unsupported (111) nanosheet comprising 3 cationic layers of m-ZrO2 (P21/c), 4 × (O → 2 F) per face per cell, cell area 49 Å²
functional: one-shot HSE06 on r2SCAN+rVV10 orbitals and geometries
remark: not checked against measurements; the k-mesh can miss a band edge
IP (average of both sides): 10.51 eV
E_vac − E_CBM averaged over both faces: 4.76 eV
calculated electronic band gap (counting any surface states): 5.75 eV

amorphous In-Ga-Zn oxide (In:Ga:Zn = 3:1:2), In atom (with a share of the trapped electrons; neighbours O at 2.08, 2.16, 2.17 and 2.57 Å; nearest metal Zn at 3.14 Å; 3.02 Å from the defect) at interstitial H (charge -1; as a hydroxyl; nearest metals Zn at 2.5 Å, Ga at 2.9 Å, In at 2.9 Å, Ga at 2.9 Å and In at 3.0 Å)
functional: HSE06 on r2SCAN geometries
remark: such values missed their lab check, which had only other elements; a learned potential made the glass; it may ionize in a larger cell; metals trap two of the electrons, and in HSE06 such forms are almost never as stable as charge +1
¹¹⁵In quadrupolar coupling constant C_Q: -214 MHz
electric field gradient asymmetry parameter: 0.45

clean Mo(110), reaction Mo(cht)(CO)3 → Mo(cht)(CO)2* + CO* (Mo(cht)(CO)3 = tricarbonyl(cycloheptatriene)molybdenum) at a full inhibitor layer of butanal (bound by butanal → C4H7O* + ½ H2; 5.9 per nm²), 10 Pa gas pressure, 1.54 nm² cell
functional: transition-state theory on rev-vdW-DF2//r2SCAN+rVV10
remark: not checked against measurements; from a constrained structure, not a true saddle; with estimated vibrations
log k (base 10, k in s⁻¹) for the surface reaction from the adsorbed state at 250 °C: -36.3

Ti segregated at the Σ7 (321)[-111] symmetric tilt grain boundary in fcc Ir, areal solute density 1/0.83 nm⁻²
functional: r2SCAN
remark: only its sign was checked against measurements
ΔW_sep per solute atom (Rice-Wang), solute at the most stable site of either fracture surface, negative for embrittlement: -0.34 eV
change in work of separation per area, solute in the most favourable surface site on either side of the fracture: -0.07 J/m^2